Computed values

## tetragonal Al3PAs2 [#119], neutral Al vacancy (next to 4 As), 30-atom cell
r²SCAN results
lowest photon energy hν with α ≥ 10 μm⁻¹: 0.922 eV
reflectivity at 589 nm: 20.24 %
optical constant n at 589 nm: 2.608
589 nm extinction coefficient: 0.248
optical constant n at 193 nm: 1.525
193 nm extinction coefficient: 2.749

## (11-20)-oriented rhombohedral Al3In2P4Sb surface [#160], 6.1 Å film
sX-LDA results
calculated band gap: 0.5 eV

## (001)-oriented monoclinic Ni2Co5 surface [#12], 5.4 Å film
HSE06 results
calculated band gap: 0.0 eV

## orthorhombic ReW2NbSe8 [#44], neutral W vacancy, 24-atom cell, from the pure elements
LDA results
remark: doubtful: it includes the strain energy of another functional's geometry
ΔEf: 4.7 eV

## tetragonal SnZr2HfO8 [#111]
MACE-MPA-0 (machine-learned potential) results
volume per atom: 12 Å3/atom

## (001)-oriented orthorhombic Ga6Ni5 surface [#71], 17.8 Å film
r²SCAN results
surface energy: 1.3 J m⁻²

## Zn4ScLa5, thin (110)-oriented layer, about 8 Å thick, with Cu for the outermost Zn
optPBE-vdW results
E_vac − EF: 3.1 eV

## hexagonal Ta5Si3N [#193], vanadium on the Ta site (17-fold site), 5% V
r²SCAN+SOC results
DOS near EF (about ±0.4 eV): 0.376 states/eV per atom

## monoclinic RhRbCs3O4 [#8]
HSE06 results
volume per atom: 24 Å3/atom

## (010)-oriented monoclinic CoY3Te surface [#11], 11.6 Å film
HSE06 results
remark: doubtful: it includes the strain energy of another functional's geometry
surface energy: 1.0 J m⁻²

## tetragonal HfCaLi2F8 [#82], Cl on the F site (next to 1 Hf and 1 Li), 1 in 32
PBEsol results
substitution energy E_sub: 3.1 eV

## Ru2Co3Cu5 [P-6m2]
PET-OMat-S (machine-learned potential) results
K0: 164 GPa

## Zr3Ir2PdAl3 [P-62m]
PET-OMat-S (machine-learned potential) results
volume per atom: 18 Å3/atom

## tetragonal Al6MoTi [#123]
r²SCAN results
lattice parameter along the a axis: 3.794 angstrom
cell parameter along the c axis: 8.413 angstrom

## orthorhombic SnSeTe [#62]
MS-B86bl results
DOS near EF (about ±0.4 eV): 0.255 states/eV per atom

## tetragonal Cu2MgGeTe4 [#121], Pb on the Cu site, 1 in 10
PBEsol results
remark: doubtful
substitution energy E_sub: 0.7 eV